Calculated properties

LuZn (Pm-3m), on the lattice of ZrZn by LDA+SOC -> computed E_g 0.00 eV
In₂Si₂O₇ (P2₁/c, monoclinic) by DD-r²SCANH -> computed E_g 6.33 eV
InGaSb₂ (P-4m2, tetragonal), periodic 2/2 multilayer by hybrid DFT (HSE06) -> computed E_g 0.44 eV [observed: Ga0.5In0.5Sb (alloy, F-43m): band gap 0.43 eV]
Cs3AgF6 (P-1), at 4 GPa by hybrid DFT (HSE06) (remark: doubtful: the cells may be in different spin or electronic states, so their differences needn't come from the stated change) -> computed E_g 2.23 eV
Ag₂InGaSe₂Te₂ (C2, monoclinic) by hybrid DFT (HSE06) -> computed E_g 1.14 eV
open-framework Si (Si24), +1.6% strain along [010], no Poisson relaxation by DFT (LDA) -> computed E_g 0.42 eV [observed: unstrained Si (Si24, orthorhombic, Cmcm): band gap 1.3 eV (direct, approximate value)]
SiGe (P-6m2) by evGW0@PBEsol -> computed E_g 0.90 eV [observed: Si0.5Ge0.5 (alloy, amorphous): optical gap 1.43 eV (film, hydrogenated a-Si,Ge:H, about 50 at.% Ge, magnetron sputtered, Tauc plot)]
Al₃PAsSb (Cm, monoclinic) by r²SCAN+SOC -> computed E_g 0.92 eV
Sn₃Si₇ (I-4m2, tetragonal), ε_[110] = -1.5%, uniaxial by DFT (PBEsol) -> computed E_g 0.00 eV
LiZnH₃ (R-3c, rhombohedral) by vdW-DF2 -> computed E_g 2.84 eV
KAg2Cu3P2 (R-3m) by DFT (r2SCAN) -> computed E_g 0.00 eV
FeGaGe (P4/nmm, tetragonal) by HISS -> computed E_g 0.00 eV